niobium arsenide (NbAs) (No. 109), free-standing (112) nanofilm (thickness 1.13 nm), 10-atomic-layer slab, asymmetric termination, ordered Cl adsorption on the Nb-terminated top side at a coverage of 3.2 × 10¹⁴ atoms/cm² by RPBE on rescaled r2SCAN geometries (remark: functionals differ widely on its moments; another spin state competes) => maximum atomic magnetic moment 0.46 Bohr magnetons, lowest signed atom-resolved magnetic moment (positive along the largest moment) -0.01 Bohr magnetons, sum of local magnetic moments per 21-atom cell 0.81 Bohr magnetons